At the r²SCAN + spin-orbit coupling level, holes in kesterite Ag2ZnGeS4 [I-4] shows a highest power factor over relaxation time (300 K) of 24 ×10¹⁰ W/(m K² s), a highest power factor over relaxation time (600 K) of 44 ×10¹⁰ W/(m K² s) and a highest power factor over relaxation time (900 K) of 52 ×10¹⁰ W/(m K² s).
According to HSE06 + spin-orbit coupling, hole-type charge carriers in AlAs2KO7 [P-1] (remark: The holes are so heavy that they may hop rather than move in bands, which the calculation assumes) has a highest power factor over relaxation time (300 K) of 7.8 ×10¹⁰ W/(m K² s), a highest power factor over relaxation time (600 K) of 9.3 ×10¹⁰ W/(m K² s) and a highest power factor over relaxation time (900 K) of 9.6 ×10¹⁰ W/(m K² s).
At the HSE06 + spin-orbit coupling level, n-type conduction in cesium platinide (Cs2Pt) [P63/mmc] shows a highest power factor over relaxation time (300 K) of 49 ×10¹⁰ W/(m K² s), a highest power factor over relaxation time (600 K) of 96 ×10¹⁰ W/(m K² s) and a highest power factor over relaxation time (900 K) of 120 ×10¹⁰ W/(m K² s).
According to r²SCAN + spin-orbit coupling, n-type conduction in barium titanate (BaTiO3) [Amm2] has a highest power factor over relaxation time (with a coefficient of at least 100 microvolt per K, 300 K) of 16 ×10¹⁰ W/(m K² s).
According to r²SCAN + spin-orbit coupling, n-type conduction in AgInSeTe [I212121] (remark: The undoped crystal's own electrons and holes change the coefficient by 10 μV/K or more up to 10¹⁸ per cm³ at 900 K, and the second set's often at heavier doping and lower temperature too. Those values hang on the gap, and on giving electrons and holes the same relaxation time. r2SCAN usually makes a gap too narrow. HSE06 gives these bands a gap of 0.81 eV) has a highest power factor over relaxation time (300 K) of 0.90 ×10¹⁰ W/(m K² s), a highest power factor over relaxation time (600 K) of 2.6 ×10¹⁰ W/(m K² s) and a highest power factor over relaxation time (900 K) of 4.9 ×10¹⁰ W/(m K² s).
According to r²SCAN + spin-orbit coupling, n-type conduction in CaLiMgN3Si [C2/m] has a highest power factor over relaxation time (300 K) of 9.5 ×10¹⁰ W/(m K² s), a highest power factor over relaxation time (600 K) of 26 ×10¹⁰ W/(m K² s) and a highest power factor over relaxation time (900 K) of 39 ×10¹⁰ W/(m K² s).
At the r²SCAN + spin-orbit coupling level, n-type conduction in Ba4O12Ta2W [R3m] shows a highest power factor over relaxation time (300 K) of 4.8 ×10¹⁰ W/(m K² s), a highest power factor over relaxation time (600 K) of 12 ×10¹⁰ W/(m K² s) and a highest power factor over relaxation time (900 K) of 20 ×10¹⁰ W/(m K² s).
According to r²SCAN + spin-orbit coupling, n-type conduction in Al2As2CaO7 [R32] has a highest power factor over relaxation time (300 K) of 15 ×10¹⁰ W/(m K² s), a highest power factor over relaxation time (600 K) of 28 ×10¹⁰ W/(m K² s) and a highest power factor over relaxation time (900 K) of 35 ×10¹⁰ W/(m K² s).
At the r²SCAN + spin-orbit coupling level, hole-type charge carriers in As2Se2Te [C2/m] (remark: The undoped crystal's own electrons and holes change the coefficient by 10 μV/K or more up to 10¹⁸ per cm³ at 600 K and up to 10¹⁹ at 900 K, and the second set's often at heavier doping and lower temperature too. Those values, of which some even have their sign reversed, hang on the gap, and on giving electrons and holes the same relaxation time. r2SCAN usually makes a gap too narrow. HSE06 gives these bands a gap of 0.91 eV) shows a highest power factor over relaxation time (300 K) of 12 ×10¹⁰ W/(m K² s), a highest power factor over relaxation time (600 K) of 29 ×10¹⁰ W/(m K² s) and a highest power factor over relaxation time (900 K) of 44 ×10¹⁰ W/(m K² s).
According to HSE06 + spin-orbit coupling, holes in Ba2HfSe2S2 [I4/mmm] has a highest power factor over relaxation time (300 K) of 14 ×10¹⁰ W/(m K² s), a highest power factor over relaxation time (600 K) of 32 ×10¹⁰ W/(m K² s) and a highest power factor over relaxation time (900 K) of 42 ×10¹⁰ W/(m K² s).
At the HSE06 + spin-orbit coupling level, hole-type charge carriers in O6PdV2 [C2/c] shows a highest power factor over relaxation time (300 K) of 7.1 ×10¹⁰ W/(m K² s), a highest power factor over relaxation time (600 K) of 15 ×10¹⁰ W/(m K² s) and a highest power factor over relaxation time (900 K) of 20 ×10¹⁰ W/(m K² s).
According to HSE06 + spin-orbit coupling, hole-type charge carriers in WZ gallium arsenide has a highest power factor over relaxation time (300 K) of 3.8 ×10¹⁰ W/(m K² s), a highest power factor over relaxation time (600 K) of 15 ×10¹⁰ W/(m K² s) and a highest power factor over relaxation time (900 K) of 31 ×10¹⁰ W/(m K² s).
According to HSE06 + spin-orbit coupling, hole-type charge carriers in Ca3Ge2Sr [Pmc21] has a highest power factor over relaxation time (300 K) of 7.0 ×10¹⁰ W/(m K² s), a highest power factor over relaxation time (600 K) of 14 ×10¹⁰ W/(m K² s) and a highest power factor over relaxation time (900 K) of 20 ×10¹⁰ W/(m K² s).
According to HSE06 + spin-orbit coupling, electrons in Rb2Au3Tl [Pmma] has a highest power factor over relaxation time (300 K) of 3.9 ×10¹⁰ W/(m K² s), a highest power factor over relaxation time (600 K) of 10 ×10¹⁰ W/(m K² s) and a highest power factor over relaxation time (900 K) of 16 ×10¹⁰ W/(m K² s).
According to r²SCAN + spin-orbit coupling, n-type conduction in tungsten monohydride (WH) [P63/mmc] (remark: The undoped crystal's own electrons and holes change the coefficient by 10 μV/K or more up to 10²¹ per cm³ at 300 K, up to 10²¹ at 600 K and up to 10²¹ at 900 K, and the second set's often at heavier doping and lower temperature too. Those values, of which some even have their sign reversed, hang on the overlap, and on giving electrons and holes the same relaxation time. r2SCAN can close a real gap) has a highest power factor over relaxation time (300 K) of 0.21 ×10¹⁰ W/(m K² s), a highest power factor over relaxation time (600 K) of 0.058 ×10¹⁰ W/(m K² s) and a highest power factor over relaxation time (900 K) of 5.4e-05 ×10¹⁰ W/(m K² s).
At the HSE06 + spin-orbit coupling level, hole-type charge carriers in arsenopyrite-type RuSbTe shows a highest power factor over relaxation time (with a coefficient of at least 100 microvolt per K, 300 K) of 6.6 ×10¹⁰ W/(m K² s).
According to HSE06 + spin-orbit coupling, electrons in CaGa2 [P63/mmc] has a highest power factor over relaxation time (300 K) of 4.6 ×10¹⁰ W/(m K² s), a highest power factor over relaxation time (600 K) of 17 ×10¹⁰ W/(m K² s) and a highest power factor over relaxation time (900 K) of 35 ×10¹⁰ W/(m K² s).
According to HSE06 + spin-orbit coupling, hole-type charge carriers in platinum(II) sulfide (PtS) [P42/m] has a highest power factor over relaxation time (300 K) of 36 ×10¹⁰ W/(m K² s), a highest power factor over relaxation time (600 K) of 64 ×10¹⁰ W/(m K² s) and a highest power factor over relaxation time (900 K) of 77 ×10¹⁰ W/(m K² s).
At the HSE06 + spin-orbit coupling level, hole-type charge carriers in AgGaO8Se2 [C2/m] (remark: The holes are so heavy that they may hop rather than move in bands, which the calculation assumes) shows a highest power factor over relaxation time (300 K) of 12 ×10¹⁰ W/(m K² s), a highest power factor over relaxation time (600 K) of 11 ×10¹⁰ W/(m K² s) and a highest power factor over relaxation time (900 K) of 11 ×10¹⁰ W/(m K² s).
At the HSE06 + spin-orbit coupling level, hole-type charge carriers in SrCl2·2H2O [C2/c] shows a highest power factor over relaxation time (300 K) of 11 ×10¹⁰ W/(m K² s), a highest power factor over relaxation time (600 K) of 19 ×10¹⁰ W/(m K² s) and a highest power factor over relaxation time (900 K) of 22 ×10¹⁰ W/(m K² s).
At the r²SCAN + spin-orbit coupling level, n-type conduction in Bi4S3Se3 [Pmc21] (remark: The undoped crystal's own electrons and holes change the coefficient by 10 μV/K or more up to 10¹⁸ per cm³ at 900 K, and the second set's often at heavier doping and lower temperature too. Those values hang on the gap, and on giving electrons and holes the same relaxation time. r2SCAN usually makes a gap too narrow. HSE06 gives these bands a gap of 1.11 eV) shows a highest power factor over relaxation time (300 K) of 6.2 ×10¹⁰ W/(m K² s), a highest power factor over relaxation time (600 K) of 12 ×10¹⁰ W/(m K² s) and a highest power factor over relaxation time (900 K) of 16 ×10¹⁰ W/(m K² s).
According to r²SCAN + spin-orbit coupling, n-type conduction in BiIO2Sr [Cmcm] has a highest power factor over relaxation time (300 K) of 9.8 ×10¹⁰ W/(m K² s), a highest power factor over relaxation time (600 K) of 19 ×10¹⁰ W/(m K² s) and a highest power factor over relaxation time (900 K) of 27 ×10¹⁰ W/(m K² s).
At the HSE06 + spin-orbit coupling level, hole-type charge carriers in O7Sc3V [C2221] shows a highest power factor over relaxation time (300 K) of 11 ×10¹⁰ W/(m K² s), a highest power factor over relaxation time (600 K) of 25 ×10¹⁰ W/(m K² s) and a highest power factor over relaxation time (900 K) of 32 ×10¹⁰ W/(m K² s).
According to HSE06 + spin-orbit coupling, n-type conduction in GeN4SiZn2 [P21] has a highest power factor over relaxation time (300 K) of 2.2 ×10¹⁰ W/(m K² s), a highest power factor over relaxation time (600 K) of 6.0 ×10¹⁰ W/(m K² s) and a highest power factor over relaxation time (900 K) of 11 ×10¹⁰ W/(m K² s).
According to HSE06 + spin-orbit coupling, holes in Sr2Mg2P3 [C2/m] has a highest power factor over relaxation time (300 K) of 7.1 ×10¹⁰ W/(m K² s), a highest power factor over relaxation time (600 K) of 15 ×10¹⁰ W/(m K² s) and a highest power factor over relaxation time (900 K) of 19 ×10¹⁰ W/(m K² s).
At the HSE06 + spin-orbit coupling level, hole-type charge carriers in S3SbTl3 [R3m] shows a highest power factor over relaxation time (with a coefficient of at least 100 microvolt per K, 300 K) of 8.5 ×10¹⁰ W/(m K² s).
According to HSE06 + spin-orbit coupling, electrons in smithsonite (ZnCO3) [R-3c] has a highest power factor over relaxation time (300 K) of 7.1 ×10¹⁰ W/(m K² s), a highest power factor over relaxation time (600 K) of 19 ×10¹⁰ W/(m K² s) and a highest power factor over relaxation time (900 K) of 35 ×10¹⁰ W/(m K² s).
At the HSE06 + spin-orbit coupling level, electrons in In6S7 [P21/m] shows a highest power factor over relaxation time (300 K) of 6.3 ×10¹⁰ W/(m K² s), a highest power factor over relaxation time (600 K) of 18 ×10¹⁰ W/(m K² s) and a highest power factor over relaxation time (900 K) of 30 ×10¹⁰ W/(m K² s).
According to r²SCAN + spin-orbit coupling, hole-type charge carriers in Ag4Hg3Se9Sn2 [P1] (remark: The undoped crystal's own electrons and holes change the coefficient by 10 μV/K or more up to 10¹⁸ per cm³ at 600 K and up to 10¹⁹ at 900 K, and the second set's often at heavier doping and lower temperature too. Those values, of which some even have their sign reversed, hang on the gap, and on giving electrons and holes the same relaxation time. r2SCAN usually makes a gap too narrow. HSE06 gives these bands a gap of 0.95 eV) has a highest power factor over relaxation time (with a coefficient of at least 100 microvolt per K, 300 K) of 5.6 ×10¹⁰ W/(m K² s).
According to r²SCAN + spin-orbit coupling, hole-type charge carriers in trigonal lithium hexafluorozirconate (remark: The holes are so heavy that they may hop rather than move in bands, which the calculation assumes) has a highest power factor over relaxation time (300 K) of 24 ×10¹⁰ W/(m K² s), a highest power factor over relaxation time (600 K) of 27 ×10¹⁰ W/(m K² s) and a highest power factor over relaxation time (900 K) of 27 ×10¹⁰ W/(m K² s).
According to HSE06 + spin-orbit coupling, n-type conduction in Ag2HfO8P2 [P-3] has a highest power factor over relaxation time (300 K) of 3.1 ×10¹⁰ W/(m K² s), a highest power factor over relaxation time (600 K) of 8.5 ×10¹⁰ W/(m K² s) and a highest power factor over relaxation time (900 K) of 15 ×10¹⁰ W/(m K² s).
According to HSE, holes in Nd4O4Se3 [Amm2] has a highest power factor over relaxation time (300 K) of 48 ×10¹⁰ W/(m K² s), a highest power factor over relaxation time (600 K) of 90 ×10¹⁰ W/(m K² s) and a highest power factor over relaxation time (900 K) of 110 ×10¹⁰ W/(m K² s).